Calculated properties

Crystal & Symmetry & System & Theory & Remark & Quadrupole coupling eQVzz/h of ⁵⁹Co [MHz] & Field-gradient asymmetry η \\
\hline
anatase TiO2 & I41/amd & Co on Ti's site, charge +1, spin 1, about Cs symmetry, nucleus: Co with 6 O at 1.77 to 1.94 Å, part of the defect and with the most spin & HSE06 & not checked against measurements; a lower, rearranged state exists & -135 & 0.30 \\